First-principles data

| formula | case | theory | remark | result |
|---|---|---|---|---|
| formation of CH3O* and H* from CH3OH* on the Ru(10-15) slab with Cp preadsorbed at a surface density of 1.8 nm⁻² | A = 1.69 nm² | harmonic transition-state theory on rev-vdW-DF2 | this method missed its lab check on clean surfaces' barriers | log10 of the forward rate constant in s⁻¹ at 200 °C 8.7; log10 of the forward rate constant in s⁻¹ at 300 °C 9.4; log10 of the forward rate constant in s⁻¹ at 400 °C 9.9; log10 of the reverse reaction rate per site in s⁻¹ at unit coverages and 300 °C 0.8 |
| H elimination from adsorbed cyclo[CH(CH2CH3)CH2CH2CH2CH2] to adsorbed cyclo[C(CH2CH3)CH2CH2CH2CH2] plus adsorbed H on the Al-terminated NiAl(100) surface | - | harmonic transition-state theory on rev-vdW-DF2 | this method missed its lab check on barriers; further bonds break past the saddle | log10 of the forward rate constant in s⁻¹ at 200 °C 2.3; log10 of the forward rate constant in s⁻¹ at 300 °C 4.0; log10 of the forward rate constant in s⁻¹ at 400 °C 5.2; log10 of the reverse reaction rate per site in s⁻¹ at unit coverages and 300 °C 0.7; log10 of the reaction probability per gas-surface collision at 300 °C -7.8 |
| aluminum-assisted abstraction MoO2Cl2* + Al* → MoO2Cl* + AlCl* on Mo(110) precovered with 14.3 Al per nm² | A = 1.12 nm² | harmonic transition-state theory on optB88-vdW//rev-vdW-DF2 | the same calculation in rev-vdW-DF2 missed its lab check on clean surfaces' barriers; it may split as it lands; the barrier may be too low, as DFT didn't follow the whole path; may be too fast, as any rise to the separated fragments isn't counted | lg(kf/s⁻¹) at 200 °C, site-normalised, unit coverages 7.4; lg(kf/s⁻¹) at 300 °C, site-normalised, unit coverages 8.3; lg(kf/s⁻¹) at 400 °C, site-normalised, unit coverages 9.0 |
| IrO(CH2CHCH2)* → IrO* + CH2CHCH2* on Ir(100) | - | harmonic transition-state theory on RPBE//rev-vdW-DF2 | DFT didn't follow the whole path | log10 of the forward rate constant in s⁻¹ at 200 °C 0.2; log10 of the forward rate constant in s⁻¹ at 300 °C 2.3; log10 of the forward rate constant in s⁻¹ at 400 °C 3.8; log10 of the reverse reaction rate per site in s⁻¹ at unit coverages and 300 °C -8.1 |
| reaction MoH2Cp2* → MoH2(cyclo[CCHCHCHCH])(Cp)* + H* on Si-terminated tetragonal MoSi2(112) precovered with 4.8 CH3 per nm² | A = 1.65 nm² | harmonic transition-state theory on RPBE//rev-vdW-DF2 | may be too fast, as any rise to the separated fragments isn't counted; the reactant is unbound in this method, so this means little | log10 of the forward rate constant in s⁻¹ at 200 °C -22.6; log10 of the forward rate constant in s⁻¹ at 300 °C -16.7; log10 of the forward rate constant in s⁻¹ at 400 °C -12.5 |
| CHNH2* → CNH2* + H* on Al/Cu-terminated η2-CuAl(001) (axes b < c < a) | - | harmonic transition-state theory on rev-vdW-DF2 | this method missed its lab check on barriers | log10 of the forward rate constant in s⁻¹ at 200 °C -0.6; log10 of the forward rate constant in s⁻¹ at 300 °C 2.0; log10 of the forward rate constant in s⁻¹ at 400 °C 3.8; log10 of the reverse reaction rate per site in s⁻¹ at unit coverages and 300 °C 8.9 |
| the reaction Rh(EtCp)(cod)* → Rh(EtCp)* + cod* on Rh(111) precovered with 10.2 H per nm² | 1.57 nm² cell, cod: 1,5-cyclooctadiene | harmonic transition-state theory on rev-vdW-DF2 | this method missed its lab check on clean surfaces' barriers; DFT didn't follow the whole path; may be too fast, as any rise to the separated fragments isn't counted | log10 of the forward rate constant in s⁻¹ at 200 °C -1.1; log10 of the forward rate constant in s⁻¹ at 300 °C 1.4; log10 of the forward rate constant in s⁻¹ at 400 °C 3.2 |
| surface reaction MoO2Cl2* → MoO2Cl* + Cl* over Si-terminated Mo3Si(110) with a preadsorbed Cl density of 7.4 per nm² | A = 1.35 nm² | harmonic transition-state theory on rev-vdW-DF2 | this method missed its lab check on clean surfaces' barriers; the layer rearranges into a higher form than its reference, and a lower one may exist; the barrier may be too high, as the path starts above the reactants' lowest state; the saddle is mainly another motion than the bond's breaking; may be too fast, as any rise to the separated fragments isn't counted | log10 of the forward rate constant in s⁻¹ at 200 °C -3.6; log10 of the forward rate constant in s⁻¹ at 300 °C -0.7; log10 of the forward rate constant in s⁻¹ at 400 °C 1.3 |
| Al(C2H5)3I* → Al(C2H5)3* + I* step on Al-terminated D0₂₃-ZrAl3(110) | - | harmonic transition-state theory on optB88-vdW//rev-vdW-DF2 | the same calculation in rev-vdW-DF2 missed its lab check on barriers; only an estimate, as no saddle converged | log10 of the forward rate constant in s⁻¹ at 200 °C 5.1; log10 of the forward rate constant in s⁻¹ at 300 °C 6.4; log10 of the forward rate constant in s⁻¹ at 400 °C 7.3; log10 of the reverse reaction rate per site in s⁻¹ at unit coverages and 300 °C 4.5 |
| step in which adsorbed Al(CH3)3Cl and adsorbed TiCl3 react to give adsorbed Al(CH3)2Cl and adsorbed Ti(CH3)Cl3 on Al-terminated Al3Ti(110) | - | harmonic transition-state theory on optB88-vdW//rev-vdW-DF2 | the same calculation in rev-vdW-DF2 missed its lab check on barriers; the path's real top is probably higher; only an estimate, as no saddle converged | lg(kf/s⁻¹) at 200 °C, site-normalised, unit coverages 12.8; lg(kf/s⁻¹) at 300 °C, site-normalised, unit coverages 12.7; lg(kf/s⁻¹) at 400 °C, site-normalised, unit coverages 12.6 |
| the reaction CH2CH* → C2H2* + H* on Al/Ru-terminated RuAl(110) | - | harmonic transition-state theory on r2SCAN+rVV10//rev-vdW-DF2 | the same calculation in rev-vdW-DF2 missed its lab check on barriers; the saddle is mainly another motion than the bond's breaking; the slab's lower magnetic state isn't used | log10 of the forward rate constant in s⁻¹ at 200 °C 9.8; log10 of the forward rate constant in s⁻¹ at 300 °C 10.3; log10 of the forward rate constant in s⁻¹ at 400 °C 10.6; log10 of the reverse reaction rate per site in s⁻¹ at unit coverages and 300 °C 1.1 |
| cleavage of adsorbed SiCl4 to adsorbed SiCl3 plus adsorbed Cl on Ni/Si-terminated NiSi(111) precovered to 1.9 dmap per nm² | 1.54 nm² cell, dmap: 1-dimethylamino-2-propoxide | harmonic transition-state theory on rev-vdW-DF2 | this method missed its lab check on clean surfaces' barriers; the layer has a lower arrangement that the search missed; DFT didn't follow the whole path; may be too fast, as any rise to the separated fragments isn't counted | log10 of the forward rate constant in s⁻¹ at 200 °C 8.2; log10 of the forward rate constant in s⁻¹ at 300 °C 8.9; log10 of the forward rate constant in s⁻¹ at 400 °C 9.4; log10 γ (reaction probability per gas-phase collision with the surface, no blocking by the layer, 300 °C) -3.3 |